AsLi3Pd4 (No. 139) | r2SCAN meta-GGA | ΔHf -0.50 eV/atom